Simulation summary

crystal, symmetry, system, measured, functional, result
CaMg₂N₂ (calcium magnesium nitride), No. 164, -, -, r²SCAN, volume 13.1 Å^3/atom
Mg2GeO4, Fd-3m, -1.5% uniaxial strain along [001], "Mg2GeO4 (spinel, Fd-3m): optical gap = 5.1 eV (film, spectroscopic ellipsometry)", HISS, calculated band gap 6.66 eV
Zn₂HgCdS₄, No. 160, -, -, DD-r2SCANH, calculated direct band gap 2.001 eV
SnBe₂SiAs₄, No. 82, -0.8% biaxial strain in the (110) plane, -, HSE06, frequency of the lowest Γ-point optical mode (negative values denote imaginary frequencies) 99.98 cm-1